## Si-site-doped SiGe (F-43m) with 3.7×10²⁰ Tl atoms per cm³ (1.56% of that sublattice), ordered alloy, periodic array of neutral dopants, at the undoped r2SCAN lattice, no spin-orbit coupling
TASK on r2SCAN geometries results
remark: the same calculation in HSE06 missed its lab check
hole optical effective mass: 0.305 m_e
unscreened free-carrier plasma energy: 1.29 eV

## Au on Si's site near the interface of pseudomorphic Si0.75Ge0.25 on Si(001), 2.0 Å into the Si from interface 1, at a site bonded to 4 Si
HISS results
remark: one site in one model
effective correlation energy U for defect charge q = +1: 0.42 eV
effective correlation energy U for defect charge q = 0: 0.42 eV
effective correlation energy U for defect charge q = -1: 0.57 eV

## a-Si3N4 with 4.3 NH2/nm² and 4.3 NH/nm², etch step (*N)3SiF + HF(g) + HF(g) → (*N)2SiF2 + *NH + HF(g) (HF breaking the Si-N back bond, with a second HF as the proton's relay), at the Si that starts bonded to F at 1.60, N at 1.73, N at 1.76 and N at 1.78 Å, whose 1.78 Å bond breaks, 1.16 nm² cell
HSE06-D3(BJ)//r2SCAN+rVV10 results
remark: not checked against measurements; a proton is already shared or passed in the adsorbed state; one patch of a glass that a learned potential made; one site of one small amorphous model; the surface is metastable, as it has a lower form
total binding energy of the two coadsorbed reactants relative to the free molecules and surface (negative if bound): -1.50 eV

## trigonal ditantalum nitride (P-31m, #162), migration of the P interstitial, at rest P takes a site of N and pushes that atom out
PBEsol on rescaled r2SCAN geometries results
remark: not checked against measurements; the lowest interstitial has a host atom off its site, which may take a high barrier to reach; in the undisturbed crystal it would dissolve less, bind to vacancies more strongly and perhaps move faster; reaching this path from the most stable site may cost more
migration barrier for 3D diffusion without ZPE correction: 3.29 eV
3D diffusion barrier with r2SCAN zero-point correction: 3.28 eV

## reaction Rh(cod)(Cp)* → Rh(Cp)* + cod* on Rh(111) precovered with 10.2 H per nm², 1.57 nm² cell, cod: 1,5-cyclooctadiene
r2SCAN+rVV10//rev-vdW-DF2 results
remark: the same calculation in rev-vdW-DF2 missed its lab check on clean surfaces' barriers; DFT didn't follow the whole path; the slab's lower magnetic state isn't used
activation barrier relative to the adsorbed reactant: 1.72 eV

## OH-terminated 4H-SiC(0001), one OH per outermost Si atom, ordered monolayer of the aminosilane C15H35NOSi (O-H* + R-SiMe2(NMe2) → O-SiMe2R* + HNMe2, R = 11-hydroxyundecyl)
r2SCAN+rVV10 on rev-vdW-DF2 geometries results
remark: not checked against measurements; on the hexagonally stacked one of this polytype's two terraces; a small difference, which magnifies errors; at one density or more, the reference surface relaxed to a lower form
reaction energy ΔEr per molecule inserted into the monolayer (from 2.04 to 2.44 molecules/nm², negative if downhill): -0.9 eV

## tetragonal Al3Ru2 (I4/mmm, #139), Mg-for-Al substitution, the lowest of the inequivalent sites
PBEsol on r2SCAN geometries results
remark: not checked against measurements
dissolution energy of Mg with elemental bulk Mg and Al as reference states: 1.40 eV

## diamond cubic silicon, interstitial Co, charge 0, spin 1/2, about D3d symmetry, nucleus: Co with 6 Si at 2.33 Å, part of the defect and with the most spin
r2SCAN on HSE06 geometries results
remark: not HSE06's ground state
site spin magnetisation (Voronoi-cell integration): 1.157 electrons

## hexagonal La2O3 (P-3m1), N on O's site next to Zr on La's site, in its lowest form at each charge
DFT-HSE06 results
remark: an unsure charge correction; not checked against measurements
relaxation volume in charge state +3 with the Fermi level at the valence band maximum: 4.8 Å³
V_rel (q = +3, EF = CBM): 7.3 Å³

## the reaction Ni(CH2CHCH2)(Cp)* → Ni(CH2CHCH2)* + (Cp)* on Al-terminated Ni2Al3(10-11)
harmonic transition-state theory on r2SCAN+rVV10//rev-vdW-DF2 results
remark: the same calculation in rev-vdW-DF2 missed its lab check on barriers; DFT didn't follow the whole path
base-10 logarithm of the forward reaction rate constant in s⁻¹ at 200 °C: 6.0
base-10 logarithm of the forward reaction rate constant in s⁻¹ at 300 °C: 7.1
base-10 logarithm of the forward reaction rate constant in s⁻¹ at 400 °C: 7.9
log10 kb (s⁻¹ per site, unit coverages) at 300 °C: -17.4
common logarithm of the reaction probability per molecule striking the surface from the gas at 300 °C: -0.1

## bare (110) surface of RuAl, ordered monolayer of the alcohol C8H18O (R-OH → RO* + ½ H2, R = octyl), 3.19 molecules per nm², 2 per cell
optB88-vdW on rev-vdW-DF2 geometries results
remark: this kind of calculation missed its lab check; r2SCAN+rVV10's magnetism here may be an artefact; such changes were mostly too negative; noisy by about 0.05 eV
ΔΦ: -1.51 eV

## surface reaction CH3C(CH3)CH3(ad) → CH3C(CH2)CH3(ad) + H(ad) on the Si termination of tetragonal WSi2(112) in the presence of preadsorbed Si (14.5 atoms per nm²), 1.24 nm² cell
rev-vdW-DF2 results
remark: this method missed its lab check on clean surfaces' barriers; the surface itself rearranges; an adsorbed state may be short-lived; the layer rearranges into a lower form than its reference; the search may have missed a lower arrangement of the layer
reverse reaction barrier with respect to separately adsorbed products: 2.34 eV

## Sc-doped polar orthorhombic HfO2 (Pca2₁) with Sc on 12.5% of cation sites and charge-compensating vacancies on 3.12% of O sites, clamped to the polar phase's (001) plane at 0% biaxial strain, in its own lowest orientation, one quasi-random Hf28Sc4O62 cell
r2SCAN+rVV10 results
CN_eff(Sc): 6.1
mean Sc bond length: 2.126 angstrom
CN_eff(Hf): 6.6
mean Hf bond length: 2.125 angstrom
CN_eff(O): 3.4
mean O bond length: 2.125 angstrom

## orthorhombic GeAsSe (Pnna, #52), interstitial Pd
DD-RSH-CAM results
remark: a lower state may be missing; a further charge may be stable; this method missed its lab check
maximum stable charge state: 2 e
lowest stable charge state q: 0.00 e

## interstitial oxygen near the interface between amorphous Al2O3 and the underlying amorphous SiO2, 0.3 Å into the amorphous SiO2 from interface 2, bonded to 1 Al + 1 O + 1 Si at charge 0, bonded to 3 Al at charge -2
TASK results
remark: one site in one model; its depth differs with its charge; the same calculation in HSE06 missed its lab check
0/-2 trap level above the valence band edge of amorphous Al2O3: 0.98 eV

## the reaction SiH2I2* → SiHI2* + H* on Ni/Si-terminated NiSi(111) precovered with 5.2 I per nm², 1.16 nm² cell
r2SCAN+rVV10//rev-vdW-DF2 results
remark: the same calculation in rev-vdW-DF2 missed its lab check on clean surfaces' barriers; the layer rearranges into a higher form than its reference, and a lower one may exist
transition-state energy referenced to the vapor-phase reactant: 0.36 eV